Computed values

Q: What does DFT-r2SCAN give for Na4Al3Ge3O12I [P-43n]?
A: The theoretical band gap is 4.16 eV.

Task: estimate the r²SCAN+rVV10 result for W3TeSe4S [Cm].
Answer: theoretical least direct gap 1.29 eV